Crystal & Symmetry & System & Method & Formation energy [eV] \\
\hline
trigonal Hf₅ZrN₆ & P31m, #157 & neutral Hf vacancy (V_Hf) (site 2 of 2), 36-atom host supercell, chemical potentials taken from the elemental phases & PBE & 3.47 \\
M'-YTaO4 & P2/c & neutral O vacancy (3-fold site), 24-atom cell, from the pure elements & MACE-MPA-0+D3(BJ) (machine-learned potential) & 6.50 \\